First-principles data

PBEsol gives strontium calcium titanium oxide (SrCaTi2O6) (Imm2) a lowest optical phonon frequency at Γ (imaginary shown as negative) of -82.00 cm-1.
PBEsol predicts that intermetallic Co2RhNi3Mg6 (Immm) has a lowest optical phonon frequency at Γ (imaginary shown as negative) of 71.92 cm-1.
r²SCAN+D4 gives In3AlP2As2 (R3m) a theoretical minimum direct band gap of 0.976 eV.
MS2 predicts that intermetallic ScRhAu2 (P4/mmm) (+3% strain along the [110] axis, no transverse cell relaxation) has a D(E) averaged from about 0.2 eV below to about 0.2 eV above EF of 0.144 states/eV per atom, a strain-induced change in total energy of 9.023 meV per atom and a tension-positive uniaxial stress of 6.079 GPa.